DFT results

crystal & space group & case & functional & remark & result \\
\hline
ScFe4Au & F-43m & - & r2SCAN+rVV10 & - & net magnetic moment 1.6 μB/atom \\
ordered Cd$_{0.4}$Zn$_{0.6}$O & Cm & uniaxial strain ∥ [100]: +2.4% & DFT (PBEsol) & without LO-TO splitting & highest zone-center phonon frequency 521 cm-1 \\
PbAg$_2$SrGe & Imm2 & - & DFT (r2SCAN) & - & density 7.935 g/cm³; mean distance to the nearest neighbour 2.822 Å; lattice constant a 4.346 Å; lattice constant b 4.602 Å; lattice constant c 12.20 Å; mean distance from the Pb site to its 4 nearest neighbours 2.857 Å \\
Sn$_3$STe$_5$ & P3m1 & - & DFT (LDA) & - & formation energy -0.2 eV/atom \\
AlPd$_8$ & I4/mmm & - & PET-MAD-S 1.6 (machine-learned potential) & - & elastic constant C44 70.79 GPa; Poisson's ratio (Hill average) 0.382; longitudinal speed of sound in a polycrystal 4.561 km/s; transverse speed of sound in a polycrystal 1.994 km/s; elastic Debye temperature 273.7 K \\
B$_3$P$_2$Sb & P3m1 & +0.5% isotropic strain within the (0001) plane & PBE0 & - & theoretical smallest direct gap 2.981 eV \\
SnCdAsSb & I2$_1$2$_1$2$_1$ & - & DFT (PBEsol) & - & formation energy 0.0 eV/atom \\
Al$_4$ZnSb$_4$S & R3m & - & DFT (r2SCAN) & - & lowest optical phonon at the zone centre (negative if imaginary) 39.72 cm⁻¹ \\
PbBaBO$_3$Br & P3 & ε$_{biax}$ = +2.4% in the (0001) plane, all other strains zero & DFT (r2SCAN) & - & lowest optical phonon at the zone centre (negative if imaginary) 50.35 cm⁻¹; mean electronic relative permittivity 3.056; long-wavelength refractive index (mean over directions) 1.748; birefringence (extraordinary less ordinary index) -0.043 \\
ScLaS$_2$ & R3m & - & DFT (PBEsol) & - & lowest optical phonon at the zone centre (negative if imaginary) 138.5 cm⁻¹; resistivity from phonons at 300 K (in the basal plane) 19.95 μΩ cm; resistivity from phonons at 300 K (along c) 44.61 μΩ cm; electron-phonon coupling constant λ 0.154; electrons' mean free path at 300 K 13.05 nm \\
ordered NbS$_{0.75}$Se$_{1.25}$ & P3m1 & - & r2SCAN+D3(BJ) & - & lowest optical phonon at the zone centre (negative if imaginary) 12.31 cm⁻¹ \\
NiAs-type TiAs & P6$_3$/mmc & pressure: 6 GPa & DFT (r2SCAN) & - & change in volume -4.350 % \\
SnMg$_2$O$_4$ & Imma & - & DFT (PBEsol) & - & formation energy -2.3 eV/atom \\
GaPtLaN & P4/nmm & - & DFT (PBEsol) & - & lowest optical phonon at the zone centre (negative if imaginary) 81.65 cm⁻¹; resistivity from phonons at 300 K (in the basal plane) 23.22 μΩ cm; resistivity from phonons at 300 K (along c) 39.21 μΩ cm; electron-phonon coupling constant λ 0.539; electrons' mean free path at 300 K 6.841 nm \\
InGa$_2$NSb$_2$ & Cm & - & PET-OMAD-S (machine-learned potential) & - & volume 23 Å³/atom \\
AlAgS$_2$ & P3m1 & - & PET-MAD-S 1.6 (machine-learned potential) & - & energy relative to the R-3m structure 12.55 meV/atom \\
pyrite-type NiS$_2$ & - & - & DFT (r2SCAN) & - & Poisson's ratio (Hill average) 0.339; longitudinal speed of sound in a polycrystal 5.972 km/s; transverse speed of sound in a polycrystal 2.947 km/s; elastic Debye temperature 403.3 K \\
SnPbSc$_2$O$_6$ & R$\bar{3}$ & - & DFT (PBEsol) & - & mean electron effective mass 0.88 m_e \\
Sn$_2$Au$_2$CuAg$_3$ & Amm2 & at the lattice parameters of Ag$_3$CuNi$_2$Sn$_2$ & MS-PBEl & - & density of states within about 0.2 eV of the Fermi level 0.245 states/eV per atom \\
Zn$_3$Cd$_3$S$_2$Te$_4$ & Cm & +1.5% isotropic strain within the (001) plane & PET-OMAD-S (machine-learned potential) & - & energy relative to the unstrained cell 3.443 meV/atom; mean in-plane stress, positive in tension 1.280 GPa \\
Co$_4$ZrMg & F$\bar{4}$3m & - & PBEsol+DMFT & - & largest lasting moment of a d shell in the paramagnet 0.407 μB; largest instantaneous moment of a d shell 1.486 μB; mass enhancement of the quasiparticles 1.718 \\
RbK2InCl4 & P2/m & +1.5% biaxial strain in the (001) plane, other dimensions held & DFT (LDA) & - & energy relative to the unstrained cell 2.087 meV/atom; mean in-plane stress, positive in tension 0.724 GPa \\
SnCdAg$_2$S$_4$ & Pm & uniaxial strain ∥ [100]: +3% & PET-OMat-S (machine-learned potential) & - & lowest optical phonon at the zone centre (negative if imaginary) 26.75 cm⁻¹ \\
ordered MgBiS$_2$I$_{0.5}$Br$_{0.5}$ & Cm & - & PET-MAD-S 1.6 (machine-learned potential) & - & volume 25 Å³/atom \\
AuK$_3$CsCl$_3$ & Pm$\bar{3}$m & +1.5% isotropic strain within the (111) plane & DFT (PBEsol) & - & energy relative to the unstrained cell 0.926 meV/atom; mean in-plane stress, positive in tension 0.278 GPa \\
MgCsRbBr$_4$ & I4mm & - & DFT (PBEsol) & - & mean electron effective mass 0.34 m_e \\
AgAu$_5$ & P$\bar{6}$m2 & - & HISS & - & volume 18 Å³/atom \\
TlRbTeSe$_4$ & Cm & at the lattice parameters of KTlTeSe$_4$ & r2SCAN+SOC & - & theoretical smallest direct gap 1.079 eV \\
Ag$_2$Ba$_2$SeTeF$_2$ & P4mm & - & DFT (PBEsol) & - & lowest optical phonon at the zone centre (negative if imaginary) 43.93 cm⁻¹ \\
GaGeO3 & P-31m & -3.6% uniaxial strain along [11-20] & DFT (r2SCAN) & - & lattice constant c 5.900 Å; density 5.160 g/cm³; mean distance to the nearest neighbour 1.808 Å; shortest distance from O to its first shell of neighbours 1.772 Å; longest distance from O to its first shell of neighbours 1.985 Å; mean transverse strain 1.110 % \\
ordered In$_{0.5}$Al$_{0.5}$As$_{0.5}$Sb$_{0.5}$ & Pmm2 & -2.4% isotropic strain within the (100) plane & PET-MAD-S 1.6 (machine-learned potential) & - & volume 28 Å³/atom \\
Zr$_3$N$_2$ & R$\bar{3}$m & at the lattice parameters of Ti$_3$N$_2$ & DFT (r2SCAN) & - & mean distance to the nearest neighbour 2.129 Å; mean distance from the Zr site to its first shell of neighbours 2.129 Å \\